[r2SCAN meta-GGA] Al27TlCu8As18Se18 (001) surface (#115) (remark: may be polar): γ_surf = 0.5 J/m2
[r2SCAN meta-GGA] Zr5CdBi3 (P63/mcm), (10-10) surface: γ_surf = 1.0 J/m2
[r2SCAN meta-GGA] Zn2Y2Te (0001) surface (#187): γ_surf = 0.8 J/m2
[r2SCAN meta-GGA] Al2AgLa (130) surface (#63): γ_surf = 1.1 J/m2
[r2SCAN meta-GGA] Ga3Co5 (221) surface (#65): γ_surf = 1.8 J/m2
[r2SCAN meta-GGA] AlMn8NbHf2 (10-10) surface (#156): γ_surf = 2.1 J/m2
[r2SCAN meta-GGA] Chevrel phase Mo6HoSe8 (01-12) surface: γ_surf = 0.6 J/m2
[GGA-PBEsol] Bi5SnPt3 (0001) surface (#157): γ_surf = 0.3 J/m2